Relaxed structures from a DFT study of these cases:
- MoCl5 adsorbed on a full inhibitor layer of FC6H4NH2 (bound by FC6H4NH2 + OH* → C6H5NF* + H2O; 3.6 per nm²) on amorphous Al2O3 with 7.2 OH per nm²
- the reaction MoCl5 → MoCl4* + Cl* at a full inhibitor layer of FC6H4NH2 (bound by FC6H4NH2 + OH* → C6H5NF* + H2O; 3.6 per nm²) on amorphous Al2O3 with 7.2 OH per nm²
- the reaction [C6H5FN]* + MoCl5 → Cl* + [C6H5FN]MoCl4 at a full inhibitor layer of FC6H4NH2 (bound by FC6H4NH2 + OH* → C6H5NF* + H2O; 3.6 per nm²) on amorphous Al2O3 with 7.2 OH per nm²
- the reaction O-H* + MoCl5 → O-MoCl4* + HCl at a full inhibitor layer of FC6H4NH2 (bound by FC6H4NH2 + OH* → C6H5NF* + H2O; 3.6 per nm²) on amorphous Al2O3 with 7.2 OH per nm²
- MoCl5 adsorbed on a full inhibitor layer of FC6H4NH2 (bound by FC6H4NH2 + OH* → C6H5NF* + H2O; 3.6 per nm²), less one molecule per cell, on amorphous Al2O3 with 7.2 OH per nm²
- the reaction MoCl5 → MoCl4* + Cl* at a full inhibitor layer of FC6H4NH2 (bound by FC6H4NH2 + OH* → C6H5NF* + H2O; 3.6 per nm²), less one molecule per cell, on amorphous Al2O3 with 7.2 OH per nm²
- the reaction [C6H5FN]* + MoCl5 → Cl* + [C6H5FN]MoCl4 at a full inhibitor layer of FC6H4NH2 (bound by FC6H4NH2 + OH* → C6H5NF* + H2O; 3.6 per nm²), less one molecule per cell, on amorphous Al2O3 with 7.2 OH per nm²
- the reaction O-H* + MoCl5 → O-MoCl4* + HCl at a full inhibitor layer of FC6H4NH2 (bound by FC6H4NH2 + OH* → C6H5NF* + H2O; 3.6 per nm²), less one molecule per cell, on amorphous Al2O3 with 7.2 OH per nm²

They can include metastable forms and reference structures, such as a clean host or a free molecule. Learned potentials proposed many of the starting structures, and made any amorphous part.

A slab (Al36C18Cl5F3H26MoN3O58, net moment 1 μB), relaxed in r2SCAN+rVV10 with the first 52 atoms held:
150
Lattice="10.3634 0 0 -0.0736 10.699 0 0 0 30" pbc="T T F"
H 0.559 4.656 6
H 9.607 0.713 6.199
H 5.632 10.403 6.731
O 0.467 5.129 6.829
O 9.748 10.666 6.761
H 9.216 6.821 7.071
O 5.081 10.394 7.52
H 5.85 3.325 7.611
H 1.074 0.032 7.696
O 8.667 6.339 7.703
O 9.895 2.857 7.856
O 7.309 9.059 7.923
O 7.394 1.112 8.008
O 5.21 2.731 8.013
O 2.407 3.369 8.13
Al 9.449 4.684 8.081
Al 1.776 5.05 8.104
O 2.843 6.349 8.106
Al 8.641 10.293 8.097
O 1.708 0.529 8.281
Al 1.059 2.227 8.485
Al 5.694 1.061 8.626
O 7.882 4.029 8.639
O 9.609 8.793 8.656
Al 8.473 2.212 8.85
Al 5.698 9.097 8.78
Al 8.071 7.672 8.858
O 3.776 9.044 9.201
Al 3.864 3.176 9.336
O 0.419 4.942 9.326
O 9.387 0.712 9.424
Al 3.141 7.388 9.432
O 4.031 1.361 9.509
O 6.329 7.542 9.528
Al 2.936 10.63 9.5
O 5.972 10.427 9.972
Al 6.879 4.149 10.114
O 0.801 2.328 10.245
O 5.134 4.168 10.174
Al 10.305 8.272 10.16
O 1.593 7.613 10.329
O 9.011 7.104 10.36
O 7.605 2.534 10.503
O 2.728 4.054 10.619
Al 0.226 0.58 10.739
O 4.096 6.629 10.674
Al 0.954 4.024 10.781
O 1.936 10.629 10.955
O 7.274 5.504 11.122
Al 5.875 6.843 11.183
O 9.971 9.604 11.252
Al 4.009 4.947 11.604
Al 8.869 5.944 11.73
Al 5.959 10.14 11.675
O 10.052 4.587 11.915
Al 8.091 1.807 12.058
Al 1.974 7.213 12.07
O 9.806 1.306 12.208
O 6.387 8.419 12.17
O 7.099 0.468 12.55
O 5.259 5.955 12.605
Al 2.563 10.405 12.621
O 4.439 10.492 12.594
O 4.626 3.497 12.682
O 2.537 5.672 12.685
O 0.248 7.49 12.732
O 2.766 8.565 12.891
Al 10.078 9.193 12.916
O 7.725 3.076 13.198
O 2.404 1.392 13.301
O 0.927 10.231 13.55
O 8.687 5.963 13.56
Al 0.493 1.243 13.686
Al 3.569 2.592 13.747
Al 6.08 3.274 13.75
Al 9.721 4.356 13.778
Al 7.037 8.456 13.843
O 8.701 9.093 13.999
O 0.48 2.972 14.052
Al 5.156 0.12 14.219
Al 5.264 6.107 14.307
H 1.369 3.311 14.391
O 5.06 1.845 14.496
O 0.649 5.408 14.517
Al 10.246 6.964 14.513
Al 2.407 5.406 14.585
Al 2.792 8.282 14.647
O 2.828 3.746 14.77
O 3.691 6.733 14.841
O 6.616 7.096 14.821
O 6.441 9.867 14.785
O 9.508 1.035 14.938
O 6.13 4.652 14.852
O 3.722 9.806 15.129
O 1.195 7.954 15.232
Al 8.092 10.552 15.165
Al 7.709 5.599 15.307
O 8.785 4.083 15.36
O 7.365 1.407 15.911
Al 8.844 2.431 15.89
O 9.059 6.799 15.873
H 3.706 10.017 16.076
H 9.719 9.211 16.423
H 6.613 1.57 16.493
H 1.085 3.199 16.494
H 1.461 6.515 16.535
H 3.366 2.28 16.571
N 2.085 5.727 16.721
N 8.811 9.605 16.68
H 9.35 6.613 16.773
H 1.498 4.958 17.03
C 2.578 1.836 17.167
C 1.295 2.368 17.155
H 2.626 8.214 17.473
Cl 7.122 5.497 17.609
N 9.294 2.26 17.741
C 2.941 6.112 17.798
F 4.044 0.125 17.87
C 0.269 1.809 17.915
C 8.473 9.276 17.924
H 6.58 10.339 17.902
C 2.808 0.728 17.951
H 8.693 1.519 18.101
C 3.133 7.464 18.075
H 10.266 8.107 18.284
H 3.371 4.101 18.409
C 7.26 9.753 18.504
C 3.524 5.153 18.619
Cl 6.372 2.517 18.67
C 9.344 8.472 18.724
C 1.844 0.173 18.768
C 0.573 0.733 18.754
Cl 10.214 5.026 18.767
Mo 8.278 3.823 19.212
C 3.896 7.855 19.167
H 10.166 0.32 19.391
H 4.048 8.898 19.404
H 1.996 10.018 19.395
C 4.267 5.532 19.726
C 6.976 9.5 19.821
C 4.437 6.879 19.982
C 9.04 8.185 20.026
H 6.089 9.892 20.3
H 4.712 4.796 20.382
H 9.677 7.563 20.641
C 7.866 8.722 20.568
Cl 9.04 2.376 20.845
Cl 7.492 5.213 20.861
F 5.13 7.271 21.068
F 7.598 8.499 21.842

A slab (Al36C18F3H26N3O58), relaxed in r2SCAN+rVV10 with the first 52 atoms held:
144
Lattice="10.3634 0 0 -0.0736 10.699 0 0 0 30" pbc="T T F"
H 0.559 4.656 6
H 9.607 0.713 6.199
H 5.632 10.403 6.731
O 0.467 5.129 6.829
O 9.748 10.666 6.761
H 9.216 6.821 7.071
O 5.081 10.394 7.52
H 5.85 3.325 7.611
H 1.074 0.032 7.696
O 8.667 6.339 7.703
O 9.895 2.857 7.856
O 7.309 9.059 7.923
O 7.394 1.112 8.008
O 5.21 2.731 8.013
O 2.407 3.369 8.13
Al 9.449 4.684 8.081
Al 1.776 5.05 8.104
O 2.843 6.349 8.106
Al 8.641 10.293 8.097
O 1.708 0.529 8.281
Al 1.059 2.227 8.485
Al 5.694 1.061 8.626
O 7.882 4.029 8.639
O 9.609 8.793 8.656
Al 8.473 2.212 8.85
Al 5.698 9.097 8.78
Al 8.071 7.672 8.858
O 3.776 9.044 9.201
Al 3.864 3.176 9.336
O 0.419 4.942 9.326
O 9.387 0.712 9.424
Al 3.141 7.388 9.432
O 4.031 1.361 9.509
O 6.329 7.542 9.528
Al 2.936 10.63 9.5
O 5.972 10.427 9.972
Al 6.879 4.149 10.114
O 0.801 2.328 10.245
O 5.134 4.168 10.174
Al 10.305 8.272 10.16
O 1.593 7.613 10.329
O 9.011 7.104 10.36
O 7.605 2.534 10.503
O 2.728 4.054 10.619
Al 0.226 0.58 10.739
O 4.096 6.629 10.674
Al 0.954 4.024 10.781
O 1.936 10.629 10.955
O 7.274 5.504 11.122
Al 5.875 6.843 11.183
O 9.971 9.604 11.252
Al 4.009 4.947 11.604
Al 5.887 10.091 11.636
Al 8.898 5.95 11.728
O 10.052 4.546 11.935
Al 8.031 1.833 12.081
Al 1.969 7.192 12.06
O 9.73 1.296 12.198
O 6.411 8.455 12.205
O 6.874 0.569 12.57
O 5.259 5.977 12.616
O 0.258 7.394 12.635
O 4.423 10.53 12.584
O 4.555 3.569 12.747
O 2.526 5.651 12.695
Al 2.563 10.403 12.655
O 2.764 8.548 12.867
Al 10.134 9.099 12.896
O 7.634 3.1 13.199
O 2.322 1.424 13.275
O 8.603 5.918 13.518
O 0.92 10.214 13.524
Al 0.39 1.201 13.695
Al 3.529 2.556 13.732
Al 6.035 3.39 13.797
Al 9.686 4.347 13.805
Al 5.556 0.356 13.945
Al 7.136 8.512 13.886
O 8.877 8.647 14.007
O 0.197 2.861 14.321
Al 5.203 6.204 14.313
O 5.077 1.935 14.496
O 0.525 5.464 14.52
Al 2.263 5.473 14.566
Al 10.096 7.065 14.568
Al 2.752 8.309 14.643
H 1.628 3.335 14.701
O 2.589 3.691 14.7
O 6.558 7.177 14.835
O 6.631 10.003 14.794
O 6.065 4.756 14.914
O 3.613 6.712 14.865
O 9.455 0.806 14.951
Al 7.698 5.644 15.117
O 3.674 9.781 15.093
O 1.182 7.896 15.199
O 8.662 4.147 15.38
Al 9.27 2.506 15.731
Al 8.056 10.651 15.707
H 3.432 10.207 15.923
O 8.915 6.744 15.98
H 0.989 0.327 16.273
O 7.639 1.61 16.272
H 8.625 7.599 16.371
N 2.154 5.363 16.73
H 1.394 4.7 16.896
H 7.083 1.905 16.996
H 1.842 6.284 17.027
H 5.818 9.24 17.049
N 8.473 9.429 17.009
C 1.1 0.452 17.344
N 10.287 2.596 17.285
H 9.453 9.468 17.276
H 2.79 2.866 17.366
C 3.362 4.936 17.367
H 4.198 6.913 17.549
C 3.581 3.576 17.575
H 1.955 9.218 17.565
C 4.365 5.851 17.683
H 9.943 3.301 17.929
C 0.561 1.587 17.986
C 4.808 3.127 18.042
C 6.274 9.19 18.034
C 5.601 5.413 18.146
C 7.672 9.261 18.149
C 1.626 10.122 18.067
H 4.983 2.072 18.222
C 5.803 4.054 18.291
H 6.386 6.12 18.392
F 7.022 3.603 18.679
H 4.392 8.985 19.087
C 5.471 9.03 19.158
C 0.714 1.652 19.386
C 8.237 9.144 19.427
C 1.729 10.228 19.44
H 9.315 9.209 19.536
H 0.321 2.516 19.914
C 1.325 0.641 20.11
F 2.284 9.212 20.145
C 6.068 8.919 20.4
C 7.443 8.968 20.55
H 1.417 0.701 21.187
F 5.293 8.755 21.492
H 7.878 8.88 21.538

A slab (Al36C18Cl5F3H26MoN3O58, net moment 1 μB), relaxed in r2SCAN+rVV10 with the first 52 atoms held:
150
Lattice="10.3634 0 0 -0.0736 10.699 0 0 0 30" pbc="T T F"
H 0.559 4.656 6
H 9.607 0.713 6.199
H 5.632 10.403 6.731
O 0.467 5.129 6.829
O 9.748 10.666 6.761
H 9.216 6.821 7.071
O 5.081 10.394 7.52
H 5.85 3.325 7.611
H 1.074 0.032 7.696
O 8.667 6.339 7.703
O 9.895 2.857 7.856
O 7.309 9.059 7.923
O 7.394 1.112 8.008
O 5.21 2.731 8.013
O 2.407 3.369 8.13
Al 9.449 4.684 8.081
Al 1.776 5.05 8.104
O 2.843 6.349 8.106
Al 8.641 10.293 8.097
O 1.708 0.529 8.281
Al 1.059 2.227 8.485
Al 5.694 1.061 8.626
O 7.882 4.029 8.639
O 9.609 8.793 8.656
Al 8.473 2.212 8.85
Al 5.698 9.097 8.78
Al 8.071 7.672 8.858
O 3.776 9.044 9.201
Al 3.864 3.176 9.336
O 0.419 4.942 9.326
O 9.387 0.712 9.424
Al 3.141 7.388 9.432
O 4.031 1.361 9.509
O 6.329 7.542 9.528
Al 2.936 10.63 9.5
O 5.972 10.427 9.972
Al 6.879 4.149 10.114
O 0.801 2.328 10.245
O 5.134 4.168 10.174
Al 10.305 8.272 10.16
O 1.593 7.613 10.329
O 9.011 7.104 10.36
O 7.605 2.534 10.503
O 2.728 4.054 10.619
Al 0.226 0.58 10.739
O 4.096 6.629 10.674
Al 0.954 4.024 10.781
O 1.936 10.629 10.955
O 7.274 5.504 11.122
Al 5.875 6.843 11.183
O 9.971 9.604 11.252
Al 4.009 4.947 11.604
Al 5.897 10.106 11.619
Al 8.885 5.926 11.714
O 10.103 4.585 11.976
Al 8.017 1.823 12.096
Al 2.007 7.228 12.098
O 9.73 1.296 12.228
O 6.413 8.452 12.188
O 4.386 10.571 12.411
O 6.864 0.568 12.544
O 5.272 5.965 12.598
O 2.526 5.646 12.691
Al 2.554 10.409 12.666
O 4.532 3.581 12.751
O 0.334 7.482 12.766
Al 10.108 9.163 12.903
O 2.77 8.554 12.971
O 2.276 1.456 13.218
O 7.618 3.079 13.233
O 8.648 5.952 13.505
O 0.9 10.239 13.55
Al 3.506 2.538 13.702
Al 0.371 1.211 13.761
Al 6.009 3.363 13.786
Al 5.36 0.27 13.93
Al 9.789 4.455 13.862
Al 7.138 8.55 13.852
O 8.884 8.675 14.058
Al 5.219 6.209 14.282
O 0.156 2.889 14.393
O 5.046 1.916 14.467
Al 2.349 5.44 14.558
O 0.607 5.602 14.623
Al 10.166 7.22 14.624
O 2.593 3.665 14.701
O 6.584 10.027 14.692
H 1.65 3.307 14.772
O 3.63 6.715 14.806
O 6.582 7.186 14.792
Al 2.881 8.395 14.792
O 3.831 10.013 14.767
O 6.075 4.76 14.89
O 9.331 0.828 15.005
Al 7.698 5.687 15.044
O 8.673 4.236 15.389
O 1.193 8.169 15.44
H 3.547 10.495 15.574
Al 7.937 0.027 15.744
Al 9.12 2.548 15.672
O 8.908 6.823 15.971
O 7.491 1.708 16.268
Cl 2.051 0.617 16.467
H 6.712 2.097 16.674
N 2.391 5.349 16.728
H 7.996 8.445 16.702
H 9.392 6.548 16.772
H 1.491 4.946 16.979
N 7.544 9.321 16.982
H 2.353 6.31 17.064
Cl 3.615 8.432 17.168
H 0.39 1.782 17.34
N 10.076 2.544 17.316
C 3.428 4.646 17.424
H 2.273 2.859 17.547
H 4.819 6.286 17.47
Mo 1.321 9.163 17.491
C 4.642 5.252 17.73
C 3.213 3.326 17.793
H 8.565 4.614 17.861
Cl 9.713 10.275 17.983
C 6.836 9.16 18.123
H 6.352 0.535 18.3
H 7.284 7.063 18.284
C 5.612 4.538 18.419
Cl 0.457 7.141 18.445
C 4.177 2.591 18.467
C 9.959 3.12 18.521
C 9.111 4.241 18.718
H 6.545 4.996 18.712
C 6.765 7.895 18.749
C 6.196 10.253 18.746
H 3.98 1.565 18.758
C 5.366 3.226 18.779
H 0.955 1.739 19.505
F 6.314 2.56 19.48
C 0.337 2.623 19.635
Cl 2.084 9.956 19.601
C 9.018 4.845 19.949
C 6.068 7.723 19.925
C 5.518 10.093 19.933
H 8.414 5.728 20.117
H 5.109 0.225 20.429
H 5.984 6.759 20.41
C 5.454 8.828 20.502
C 0.236 3.223 20.866
C 9.763 4.329 21.006
F 4.789 8.668 21.648
H 0.78 2.851 21.725
F 9.666 4.914 22.2

A slab (Al36C18Cl5F3H26MoN3O58, net moment 1 μB), relaxed in r2SCAN+rVV10 with the first 52 atoms held:
150
Lattice="10.3634 0 0 -0.0736 10.699 0 0 0 30" pbc="T T F"
H 0.559 4.656 6
H 9.607 0.713 6.199
H 5.632 10.403 6.731
O 0.467 5.129 6.829
O 9.748 10.666 6.761
H 9.216 6.821 7.071
O 5.081 10.394 7.52
H 5.85 3.325 7.611
H 1.074 0.032 7.696
O 8.667 6.339 7.703
O 9.895 2.857 7.856
O 7.309 9.059 7.923
O 7.394 1.112 8.008
O 5.21 2.731 8.013
O 2.407 3.369 8.13
Al 9.449 4.684 8.081
Al 1.776 5.05 8.104
O 2.843 6.349 8.106
Al 8.641 10.293 8.097
O 1.708 0.529 8.281
Al 1.059 2.227 8.485
Al 5.694 1.061 8.626
O 7.882 4.029 8.639
O 9.609 8.793 8.656
Al 8.473 2.212 8.85
Al 5.698 9.097 8.78
Al 8.071 7.672 8.858
O 3.776 9.044 9.201
Al 3.864 3.176 9.336
O 0.419 4.942 9.326
O 9.387 0.712 9.424
Al 3.141 7.388 9.432
O 4.031 1.361 9.509
O 6.329 7.542 9.528
Al 2.936 10.63 9.5
O 5.972 10.427 9.972
Al 6.879 4.149 10.114
O 0.801 2.328 10.245
O 5.134 4.168 10.174
Al 10.305 8.272 10.16
O 1.593 7.613 10.329
O 9.011 7.104 10.36
O 7.605 2.534 10.503
O 2.728 4.054 10.619
Al 0.226 0.58 10.739
O 4.096 6.629 10.674
Al 0.954 4.024 10.781
O 1.936 10.629 10.955
O 7.274 5.504 11.122
Al 5.875 6.843 11.183
O 9.971 9.604 11.252
Al 4.009 4.947 11.604
Al 5.886 10.103 11.629
Al 8.883 5.93 11.701
O 10.097 4.584 11.961
Al 8 1.815 12.104
Al 2.017 7.222 12.089
O 9.715 1.287 12.229
O 6.404 8.464 12.212
O 4.384 10.552 12.465
O 6.858 0.544 12.588
O 5.261 5.974 12.607
O 4.556 3.571 12.735
O 2.547 5.65 12.692
O 0.349 7.473 12.73
Al 2.539 10.411 12.663
Al 10.11 9.147 12.889
O 2.765 8.553 12.982
O 2.278 1.43 13.213
O 7.59 3.103 13.19
O 8.661 5.985 13.483
Al 3.518 2.515 13.648
O 0.882 10.23 13.558
Al 0.311 1.191 13.789
Al 6.009 3.355 13.812
Al 9.791 4.449 13.828
Al 7.149 8.575 13.894
Al 5.394 0.252 13.972
O 8.889 8.628 13.997
Al 5.201 6.214 14.293
O 0.196 2.897 14.37
O 5.031 1.9 14.47
Al 10.073 7.165 14.542
O 2.595 3.645 14.63
Al 2.344 5.415 14.552
O 0.61 5.603 14.573
H 1.633 3.288 14.663
O 6.559 7.194 14.782
Al 2.868 8.372 14.781
O 6.616 10.025 14.812
O 6.055 4.764 14.912
O 3.606 6.705 14.867
O 3.85 9.96 14.861
O 9.242 0.905 15.009
Al 7.685 5.695 15.026
O 8.688 4.256 15.301
O 1.156 8.147 15.414
H 3.538 10.443 15.649
Al 9.169 2.61 15.688
Al 7.831 0.192 15.92
O 8.888 6.78 15.917
O 7.482 1.964 16.207
Cl 1.745 0.538 16.373
H 3.303 2.739 16.682
H 1.366 4.548 16.714
N 2.179 5.169 16.714
H 6.825 2.315 16.813
H 9.286 6.527 16.762
H 1.817 6.043 17.094
Cl 9.033 9.497 17.205
H 5.632 9.95 17.224
N 10.08 2.77 17.336
Cl 3.412 8.471 17.334
Mo 1.053 9.063 17.294
N 6.451 10.514 17.448
H 0.558 2.217 17.477
C 3.629 3.352 17.507
C 3.144 4.648 17.648
H 7.873 4.231 17.679
H 4.835 1.793 18.372
C 4.501 2.819 18.448
C 9.76 3.493 18.442
Cl 0.393 7.09 18.437
C 8.555 4.238 18.52
H 8.497 1.152 18.601
C 3.544 5.411 18.744
C 6.635 0.034 18.764
H 3.138 6.401 18.885
C 7.75 0.764 19.281
H 4.72 9.718 19.304
Cl 1.153 10.177 19.372
H 1.174 2.938 19.539
C 4.887 3.601 19.52
C 0.257 3.519 19.57
C 8.239 4.972 19.646
C 4.43 4.895 19.68
H 7.322 5.545 19.702
C 5.583 10.25 19.687
F 5.713 3.083 20.451
H 4.731 5.472 20.546
C 7.897 0.962 20.63
C 10.305 4.252 20.694
C 9.118 4.974 20.717
H 8.74 1.509 21.031
C 5.726 10.463 21.034
C 6.923 0.458 21.488
H 0.599 4.278 21.554
H 4.991 10.111 21.747
F 8.809 5.685 21.812
F 7.055 0.662 22.798

A slab (Al36C18F3H26N3O58), relaxed in r2SCAN+rVV10 with the first 52 atoms held:
144
Lattice="10.3634 0 0 -0.0736 10.699 0 0 0 30" pbc="T T F"
H 0.559 4.656 6
H 9.607 0.713 6.199
H 5.632 10.403 6.731
O 0.467 5.129 6.829
O 9.748 10.666 6.761
H 9.216 6.821 7.071
O 5.081 10.394 7.52
H 5.85 3.325 7.611
H 1.074 0.032 7.696
O 8.667 6.339 7.703
O 9.895 2.857 7.856
O 7.309 9.059 7.923
O 7.394 1.112 8.008
O 5.21 2.731 8.013
O 2.407 3.369 8.13
Al 9.449 4.684 8.081
Al 1.776 5.05 8.104
O 2.843 6.349 8.106
Al 8.641 10.293 8.097
O 1.708 0.529 8.281
Al 1.059 2.227 8.485
Al 5.694 1.061 8.626
O 7.882 4.029 8.639
O 9.609 8.793 8.656
Al 8.473 2.212 8.85
Al 5.698 9.097 8.78
Al 8.071 7.672 8.858
O 3.776 9.044 9.201
Al 3.864 3.176 9.336
O 0.419 4.942 9.326
O 9.387 0.712 9.424
Al 3.141 7.388 9.432
O 4.031 1.361 9.509
O 6.329 7.542 9.528
Al 2.936 10.63 9.5
O 5.972 10.427 9.972
Al 6.879 4.149 10.114
O 0.801 2.328 10.245
O 5.134 4.168 10.174
Al 10.305 8.272 10.16
O 1.593 7.613 10.329
O 9.011 7.104 10.36
O 7.605 2.534 10.503
O 2.728 4.054 10.619
Al 0.226 0.58 10.739
O 4.096 6.629 10.674
Al 0.954 4.024 10.781
O 1.936 10.629 10.955
O 7.274 5.504 11.122
Al 5.875 6.843 11.183
O 9.971 9.604 11.252
Al 4.009 4.947 11.604
Al 5.888 10.094 11.64
Al 8.9 5.943 11.716
O 10.05 4.536 11.931
Al 8.031 1.825 12.082
Al 1.975 7.2 12.059
O 9.733 1.284 12.215
O 6.42 8.456 12.211
O 6.867 0.573 12.572
O 5.262 5.974 12.609
O 0.258 7.394 12.62
Al 2.559 10.408 12.645
O 4.416 10.532 12.574
O 4.556 3.563 12.743
O 2.529 5.667 12.704
O 2.778 8.555 12.861
Al 10.131 9.1 12.897
O 7.641 3.102 13.192
O 2.316 1.419 13.287
O 8.611 5.919 13.502
O 0.927 10.197 13.531
Al 0.388 1.183 13.73
Al 3.52 2.56 13.729
Al 6.033 3.356 13.796
Al 9.683 4.321 13.795
Al 7.148 8.51 13.897
Al 5.531 0.321 13.966
O 8.899 8.61 14.035
O 0.188 2.848 14.345
Al 5.215 6.187 14.304
O 5.059 1.918 14.49
O 0.511 5.437 14.519
Al 10.098 7.052 14.517
Al 2.251 5.507 14.585
Al 2.799 8.293 14.629
H 1.623 3.355 14.688
O 2.581 3.713 14.678
O 6.585 7.149 14.822
O 6.653 9.996 14.783
O 6.063 4.734 14.902
O 3.649 6.703 14.881
O 9.476 0.791 14.998
Al 7.688 5.624 15.067
O 1.237 7.803 15.149
O 3.782 9.736 15.076
O 8.648 4.138 15.364
Al 9.231 2.495 15.747
Al 8.053 10.666 15.75
O 8.927 6.706 15.973
H 3.811 9.967 16.009
O 7.56 1.639 16.191
H 9.415 6.205 16.643
N 2.207 5.395 16.748
H 8.536 8.598 16.886
H 7.082 1.888 16.987
H 1.382 4.853 17.006
H 2.652 2.826 17.146
H 2.04 6.349 17.06
N 8.336 9.558 17.153
N 10.13 2.487 17.365
C 3.374 4.832 17.356
C 3.481 3.446 17.462
H 0.254 1.633 17.608
H 8.683 4.688 17.673
H 4.339 6.719 17.715
C 4.422 5.64 17.782
H 6.7 7.611 17.929
C 4.634 2.865 17.966
H 4.735 1.791 18.074
C 7.433 9.599 18.215
C 10.311 3.46 18.328
C 9.528 4.634 18.346
C 5.584 5.069 18.293
C 5.668 3.694 18.359
C 6.621 8.502 18.544
H 6.409 5.671 18.653
H 8.042 0.897 18.806
F 6.81 3.129 18.818
C 7.377 0.061 18.995
C 9.767 5.667 19.247
C 0.924 3.342 19.337
H 9.155 6.563 19.256
H 1.51 2.431 19.398
C 5.722 8.552 19.603
H 5.109 7.7 19.873
C 6.46 0.133 20.036
C 1.167 4.362 20.244
C 0.424 5.527 20.17
C 5.609 9.726 20.326
H 6.371 1.027 20.641
H 1.93 4.261 21.006
F 0.673 6.529 21.04
F 4.727 9.787 21.348

A slab (Al36C18Cl5F3H26MoN3O58, net moment 1 μB), relaxed in r2SCAN+rVV10 with the first 52 atoms held:
150
Lattice="10.3634 0 0 -0.0736 10.699 0 0 0 30" pbc="T T F"
H 0.559 4.656 6
H 9.607 0.713 6.199
H 5.632 10.403 6.731
O 0.467 5.129 6.829
O 9.748 10.666 6.761
H 9.216 6.821 7.071
O 5.081 10.394 7.52
H 5.85 3.325 7.611
H 1.074 0.032 7.696
O 8.667 6.339 7.703
O 9.895 2.857 7.856
O 7.309 9.059 7.923
O 7.394 1.112 8.008
O 5.21 2.731 8.013
O 2.407 3.369 8.13
Al 9.449 4.684 8.081
Al 1.776 5.05 8.104
O 2.843 6.349 8.106
Al 8.641 10.293 8.097
O 1.708 0.529 8.281
Al 1.059 2.227 8.485
Al 5.694 1.061 8.626
O 7.882 4.029 8.639
O 9.609 8.793 8.656
Al 8.473 2.212 8.85
Al 5.698 9.097 8.78
Al 8.071 7.672 8.858
O 3.776 9.044 9.201
Al 3.864 3.176 9.336
O 0.419 4.942 9.326
O 9.387 0.712 9.424
Al 3.141 7.388 9.432
O 4.031 1.361 9.509
O 6.329 7.542 9.528
Al 2.936 10.63 9.5
O 5.972 10.427 9.972
Al 6.879 4.149 10.114
O 0.801 2.328 10.245
O 5.134 4.168 10.174
Al 10.305 8.272 10.16
O 1.593 7.613 10.329
O 9.011 7.104 10.36
O 7.605 2.534 10.503
O 2.728 4.054 10.619
Al 0.226 0.58 10.739
O 4.096 6.629 10.674
Al 0.954 4.024 10.781
O 1.936 10.629 10.955
O 7.274 5.504 11.122
Al 5.875 6.843 11.183
O 9.971 9.604 11.252
Al 4.009 4.947 11.604
Al 5.91 10.088 11.632
Al 8.911 5.918 11.709
O 9.984 4.441 11.898
Al 1.954 7.173 12.039
Al 8.066 1.844 12.07
O 9.774 1.325 12.208
O 6.402 8.462 12.204
O 0.202 7.351 12.54
O 6.944 0.553 12.581
O 5.25 5.983 12.616
O 4.457 10.579 12.565
O 4.588 3.562 12.718
O 2.518 5.669 12.721
Al 2.617 10.409 12.701
O 2.719 8.562 12.811
Al 10.138 9.1 12.902
O 2.359 1.547 13.226
O 7.721 3.158 13.177
O 8.556 5.862 13.493
Al 0.592 1.327 13.566
O 0.873 10.286 13.585
Al 3.579 2.643 13.816
Al 6.079 3.44 13.769
Al 9.461 4.119 13.805
Al 5.626 0.412 13.9
Al 7.125 8.534 13.897
O 8.866 8.599 13.947
Al 5.178 6.197 14.318
Al 10.012 6.849 14.33
O 0.416 5.198 14.367
O 5.169 1.978 14.468
O 10.202 2.528 14.541
Al 2.107 5.629 14.635
Al 2.772 8.261 14.585
O 2.922 3.958 14.832
O 6.568 7.164 14.803
O 6.414 9.905 14.847
O 6.049 4.768 14.908
O 3.646 6.742 14.946
O 1.25 7.497 14.914
O 3.408 9.862 14.923
Al 7.656 5.681 15.148
O 8.523 4.153 15.457
H 2.654 3.548 15.672
H 3.155 10.421 15.673
O 9.01 6.707 15.886
O 8.163 1.158 15.986
Al 9.101 2.59 16.011
H 8.759 7.583 16.258
Al 7.236 10.448 16.371
Cl 2.757 1.634 16.598
H 0.621 5.905 16.621
N 1.491 5.387 16.753
H 1.172 4.419 16.863
H 5.701 7.98 16.988
H 4.091 2.359 17.107
H 0.108 0.352 17.183
N 8.123 9.075 17.217
O 5.924 0.111 17.525
H 1.93 7.895 17.503
N 9.931 2.9 17.637
H 9.012 9.383 17.597
Cl 5.315 3.022 17.701
C 6.306 7.553 17.779
C 2.085 5.813 17.991
C 7.577 8.077 18.042
H 9.724 3.799 18.059
C 0.184 0.638 18.227
H 4.831 6.067 18.286
C 2.241 7.173 18.252
C 5.804 6.484 18.509
C 10.313 1.978 18.585
H 2.333 3.816 18.753
C 2.461 4.876 18.949
H 0.661 9.362 18.895
Mo 5.674 0.897 19.081
C 8.322 7.51 19.084
C 0.459 10.389 19.172
H 9.304 7.906 19.318
C 6.565 5.961 19.538
C 2.764 7.599 19.467
H 2.9 8.649 19.695
C 7.818 6.462 19.841
Cl 3.624 1.318 19.925
C 0.122 2.324 19.94
Cl 7.349 2.034 20.029
H 10.325 3.354 20.243
C 2.984 5.291 20.167
F 6.07 4.944 20.277
C 3.125 6.646 20.404
Cl 5.892 9.791 20.427
C 0.651 0.066 20.5
H 8.382 6.043 20.665
C 0.459 1.377 20.897
H 3.294 4.576 20.918
F 0.913 9.834 21.414
F 3.643 7.052 21.573
H 0.573 1.646 21.939
